{"compound": "VHfCN", "space_group": "R3m", "system": "+1.5% uniaxial strain along [1-100]", "method": "DFT-r2SCAN", "calculated energy band gap [eV]": 0.00}
{"compound": "In3GaBSb5", "space_group": "R3m", "system": "-3% uniaxial strain along [0001]", "method": "DFT-PBEsol", "atomic volume [A^3/atom]": 29.6}
{"compound": "Ag2MgSiS2Se2", "space_group": "C2", "method": "DFT-r2SCAN", "ρ [g/cc]": 4.377, "average nearest-neighbor distance [Å]": 2.315, "unit-cell parameter a [Å]": 13.08, "cell parameter along the b axis [Å]": 5.593, "lattice constant c [Å]": 5.608, "conventional unit cell angle β [deg]": 115.0}
{"compound": "hafnium tin sulfide HfSnS4", "space_group": "P-3m1", "method": "HISS+SOC", "me* [m₀]": 0.60}
{"compound": "ordered Hf0.5Zr0.5SiO4", "space_group": "P-42m", "method": "SevenNet-l3i5 (machine-learned potential)", "ΔEf [eV/atom]": -2.56}
{"compound": "niobium tungsten chromium nitride NbW4CrN6", "space_group": "P-6m2", "system": "NM calculation", "method": "SCAN", "DOS near EF (about ±0.4 eV) [states/eV per atom]": 0.597}
{"compound": "cesium iron fluoride Cs2FeF6", "space_group": "P-3m1", "system": "↑↓↑↓ spin stacking of (10-11) planes", "method": "TM", "largest local magnetic moment (spin contribution) [μ_B]": 3.257}
{"compound": "rutile PbO2", "system": "(001)-plane biaxial strain: +3%", "method": "DFT-r2SCAN", "strain along the (001) plane normal [%]": -2.307}
{"compound": "rubidium gold bromide Rb2AuBr7", "space_group": "I4/mmm", "method": "DFT-PBEsol", "me* [m₀]": 0.25}
{"compound": "C2N4O4S3", "space_group": "C2/c", "method": "HSE06+D3", "calculated energy band gap [eV]": 2.81}
{"compound": "C6I6", "space_group": "P21/c", "system": "(001)-plane biaxial strain: -0.75%", "method": "r²SCAN+D3(BJ)-ATM", "me* [m₀]": 0.63}
{"compound": "SnZrS2Se2", "space_group": "P3m1", "system": "(0001)-plane biaxial strain: +1.2%", "method": "GLLB-SC", "mh* (harmonic average over directions) [m₀]": 0.803}